formula	space group	case	functional	remark	γ_surf [J m-2]
Ta2VB2	P4/mbm	(310) surface	DFT (r2SCAN)	-	3.80
AgMg2InS4 (221) surface	Cmmm, #65	-	DFT (r2SCAN)	-	0.58
ThBeSi (0001) surface	P63/mmc, #194	-	DFT (r2SCAN)	-	2.04
Pb2Se11 (501) surface	P21212, #18	-	r²SCAN+rVV10	-	0.32
Cs2HgSiTe4 (111) surface	C2/c, #15	-	r²SCAN+rVV10	-	0.21
CuTeSeBr (001) surface	P21/c, #14	-	r²SCAN+rVV10	-	0.18
NbRhGe (210) surface	Pnma, #62	-	r²SCAN+rVV10	-	2.31
Cs4GaAlBi4 (310) surface	Pnma, #62	-	DFT (r2SCAN)	-	0.19
Cs2Te (210) surface	Pnma, #62	-	r²SCAN+rVV10	-	0.26
(NH4)4NbW3O12 (110) surface	I-4m2, #119	-	DFT (r2SCAN)	-	0.73
HBO2	P1	(110) surface	DFT (r2SCAN)	-	0.36
TiW3 (114) surface	Immm, #71	-	DFT (r2SCAN)	-	3.40
(NO)(B2F7)	P1, #1	(110) surface plane	r²SCAN+rVV10	may be polar	0.21
VMo3N4 (21-30) surface	P63mc, #186	-	DFT (r2SCAN)	-	2.39
AlB2-type ScB2	P6/mmm	(10-11) surface	DFT (r2SCAN)	-	2.45
SrPd2Al2 (104) surface	P4/nmm, #129	-	DFT (r2SCAN)	-	1.07
Nb2PdTe6 (20-1) surface	C2/m, #12	-	r²SCAN+rVV10	-	0.20
KSr2As (0001) surface	R-3m, #166	-	r²SCAN+rVV10	-	0.22
Cd3Te2S (010) surface	Cmc21, #36	-	DFT (r2SCAN)	-	0.28
Cd2Sn2SbP3	C2	(001) surface	r²SCAN+rVV10	may be polar	0.75
Ag3Ge5P6 (411) surface	I-43m, #217	-	r²SCAN+rVV10	perhaps lowered by a distortion	1.10
Pb2Re2O9	P-1	(011) surface	DFT (r2SCAN)	-	0.11
RbHg3Cd3GeAs3S12 (21-31) surface	R3, #146	-	r²SCAN+rVV10	-	0.53
Cs2Si2Te2S3 (201) surface	P213, #198	-	r²SCAN+rVV10	-	0.24